Calculated properties

Ga3≡N• dangling bond near the Si3N4/polar GaN interfaces, 0.8 Å into the GaN from interface 2, the N face, (000-1), of GaN against Si3N4, total charge 0, reaction: N• + H2 → N-H + H
functional: HISS
remark: one path at one site in one model; the released atom ends up bonded, not free; not checked against measurements
transition-state energy relative to the isolated neutral dangling bond and gas-phase H2: 0.65 eV
reaction energy from isolated reactants to isolated products: -0.38 eV

carbon dangling bond back-bonded to three silicon atoms near the interface of Al2O3 with the (0001) face of 4H-SiC, 0.9 Å into the 4H-SiC from interface 2, the C face, (000-1), of 4H-SiC against Al2O3, total charge 0, reaction: C• + H2 → C-H + H
functional: r2SCAN+rVV10
remark: one path at one site in one model; the released atom ends up bonded, not free; the same calculation in HSE06 missed its lab check
transition-state energy relative to the isolated neutral dangling bond and gas-phase H2: 0.79 eV
reaction energy from isolated reactants to isolated products: 0.40 eV

an N dangling bond (backed by three Ga) near the interface of SiO2 on the polar faces of GaN, 0.9 Å into the GaN from interface 2, the N face, (000-1), of GaN against SiO2, total charge 0, reaction: N• + H2 → N-H + H
functional: r2SCAN+rVV10
remark: one path at one site in one model; a higher saddle may be missing; not checked against measurements
transition-state energy relative to the isolated neutral dangling bond and gas-phase H2: 1.00 eV

dangling bond of O3≡Si• type near the Si(110)/SiO2 interface, 4.3 Å into the amorphous SiO2 from interface 2, total charge 0, reaction: Si• + H2 → Si-H + H
functional: hybrid DFT (HSE06)
remark: one path at one site in one model; this method missed its lab check
transition-state energy relative to the isolated neutral dangling bond and gas-phase H2: 0.59 eV
reaction energy from isolated reactants to isolated products: 0.28 eV